* acac ligand loss from Al(acac)* to give Al* + acac* on Ru(101̄1), acac: acetylacetonate: harmonic transition-state theory on optB88-vdW//rev-vdW-DF2 (remark: the same calculation in rev-vdW-DF2 missed its lab check on barriers; the barrier may be too low, as DFT didn't follow the whole path) decadic logarithm of the forward rate coefficient in s⁻¹ at 200 °C -1.7, decadic logarithm of the forward rate coefficient in s⁻¹ at 300 °C 0.9, decadic logarithm of the forward rate coefficient in s⁻¹ at 400 °C 2.8, log10 of the site-normalized backward rate constant in s⁻¹ at unit coverages, 300 °C 3.5
* step in which adsorbed CHCHC(O)CCHC and adsorbed O react to give adsorbed CCHC(O)CCHC and adsorbed OH on Mo(110): harmonic transition-state theory on optB88-vdW//rev-vdW-DF2 (remark: the same calculation in rev-vdW-DF2 missed its lab check on barriers) log10 of the forward rate coefficient in s⁻¹ per surface site at 200 °C, for unit coverages of the reactants -3.1, log10 of the forward rate coefficient in s⁻¹ per surface site at 300 °C, for unit coverages of the reactants -0.2, log10 of the forward rate coefficient in s⁻¹ per surface site at 400 °C, for unit coverages of the reactants 1.8, log10 of the site-normalized backward rate constant in s⁻¹ at unit coverages, 300 °C 7.7